Calculated properties

MACE-MPA-0 (machine-learned potential) gives LaPrSc2Pt4Ge4 in C2/m a cell volume per atom of 20.2 Å3/atom.
PET-OMAD-S+D3(BJ) (machine-learned potential) gives Sn5SiN8 in R-3m a formation energy per atom of -0.21 eV/atom.
r2SCAN gives Nb3VMo2Si2 in Pmm2 a cell volume per atom of 15.2 Å3/atom.
SCAN gives a sheet of Sn3Se2S4 in P-1 (1L nanosheet) an E_vac − E_VBM of 6.79 eV.
r2SCAN+D3(BJ) gives a sheet of SnGeS2Se2 in Cm (1L nanosheet) (remark: doubtful) a conduction band minimum below the vacuum level of 5.42 eV.
HSEsol gives a (11-20) film of SrIn2SnO6 (with a thickness of about 11 Å, orientation given in the ordered crystal's own axes) a calculated E_gap of 3.24 eV.
HSE03 gives FePtNi in C2 a calculated E_gap of 0.00 eV.
HSE06 predicts that La4Ag3Cu (1 1 0) in P4/mmm (slab thickness = 7.8 Å) has a workfunction of 2.92 eV.
MACE-MPA-0 (machine-learned potential) gives Be3CuS4 in P-43m a Voigt–Reuss–Hill shear modulus of 31.17 GPa, a VRH Young's modulus of 82.25 GPa, a highest Gamma-point phonon wavenumber of the calculated cell of 460.8 cm-1, a BeS–CuS mixing energy (F-43m endmembers as reference) of 69.60 meV atom⁻¹, a Poisson's ratio from the Hill-averaged bulk and shear moduli of 0.319 and a polycrystalline longitudinal sound velocity of 6.337 km s⁻¹.
HSE06 gives KTlI2 (11-20) in R-3m (slab thickness = 9.8 Å) an E_vac − E_VBM of 5.81 eV.
r2SCAN predicts that the (11-20) surface of Ni3AuSn6 in R-3m (4.3 Å film) has a mean nearest-neighbour distance of 2.586 Å, a height difference between the highest and lowest nuclei in the film of 2.386 Å and a shortest interatomic distance of 2.538 Å.
EAM (force field) predicts that Ag2Cu7 (11-20) in P-31m (slab thickness = 6.8 Å) has a specific surface energy of 1.41 J/m².
optPBE-vdW gives the (110) surface of TiIrZn2 in F-43m (6.5 Å film) (remark: doubtful: the cell's symmetry or starting geometry may have kept it from a lower structure) a density of states N(E) averaged over approximately EF ± 0.2 eV of 0.848 states/eV per atom.
rev-vdW-DF2 predicts that a sheet of ZrSeTe in C2/m (2 layers) has a cleavage energy Ecl of 0.35 J/m².
rVV10 predicts that a sheet of ScSiSe3 in R-3 (1L nanosheet) has a cleavage energy Ecl of 0.35 J/m².
PET-OMat-S (machine-learned potential) predicts that KMoPO5Cl (1 0 0) in P4/nmm (slab thickness = 6.4 Å) has a specific surface energy of 0.17 J/m².
PET-OMat-S (machine-learned potential) predicts that CdSn3Se4 in R-3m has a bulk modulus B0 of 50 GPa.
PBEsol predicts that a neutral O vacancy (site 1 of 4) in LuScTa2O8 in C2 (24-atom cell, from the pure elements) has a defect formation enthalpy ΔHf of 5.93 eV.
LDA gives chalcopyrite GaAlAs2 (1 1 0) in I-42d (slab thickness = 10.0 Å) a conduction band minimum below the vacuum level of 4.42 eV.
r2SCAN+SOC gives Nb4GaGe (1 0 1) in P4/mcc (slab thickness = 8.0 Å) (remark: doubtful: it includes the strain energy of another functional's geometry) a specific surface energy of 2.24 J/m².
HISS gives Mg5Ni (1 0 1) in P4/mmm (slab thickness = 9.0 Å) a workfunction of 3.31 eV.
rVV10 predicts that a neutral vacancy on the Se sublattice (V_Se) (site 4 of 4) in TiSnPt2Se8 in C2/m (24-atom host supercell) (remark: doubtful: it relaxed to a cell whose proportions differ from the given one's by over 8%) has a density of states N(E) averaged over approximately EF ± 0.4 eV of 0.297 states/eV per atom.
PBEsol gives a neutral Se vacancy (site 3 of 4) in PbCd5Se6 in R3 (24-atom cell) a calculated maximum gap around the Fermi energy of 0.709 eV and a calculated energy separation between the highest filled and lowest empty states of 0.709 eV.
r2SCAN+SOC predicts that BaSrAg6In in P3m1 has a cell volume per atom of 24.0 Å3/atom.
r2SCAN predicts that LaNiBN in P4/nmm has a formation energy per atom of -1.07 eV/atom.
HSE06 gives Ca2ZrPbO6 in R3 a calculated E_gap of 4.14 eV.
HSE06+D3 predicts that a sheet of SnPt3S8 in P2/m (3 layers) has a calculated Eg^dir of 2.337 eV.
r2SCAN gives Mg2WMoO6 in R3 a density of states N(E) averaged over approximately EF ± 0.4 eV of 0.265 states/eV per atom, a spin polarisation in the vicinity of the Fermi level of -94.23 % and a maximum local spin moment of 1.719 Bohr magnetons.
HSE12s predicts that ScHfAu4 (0 1 0) in C2/m (slab thickness = 7.0 Å) has a calculated E_gap of 0.00 eV.
PBEsol predicts that a (010) film of SrTa2O6 (with a thickness of about 8 Å, orientation given in the ordered crystal's own axes) has an E_vac − E_VBM of 6.44 eV.
r2SCAN+D3(BJ) gives Br substituting for S (site 1 of 2) in BaCu2SnS4 in P3121 (1 in 12) a net spin magnetisation per cell of 0.999 Bohr magnetons and a maximum local spin moment of 0.139 Bohr magnetons.
r2SCAN gives substitutional vanadium on the Mn site in MnGaGe in P4/nmm (substitution level 1/8) a density of states N(E) averaged over approximately EF ± 0.4 eV of 0.349 states/eV per atom, a spin polarisation in the vicinity of the Fermi level of 8.63 %, a net spin magnetisation per cell of 17.44 Bohr magnetons and a maximum local spin moment of 2.677 Bohr magnetons.